Simulation summary

Formula; Symmetry; Case; Theory; Density of states within about 0.2 eV of the Fermi level [states/eV per atom]
ordered Mo0.5W0.5Si2; Cmmm, no. 65; (100) face, 4.5 Å thin film; DFT-r2SCAN; 0.603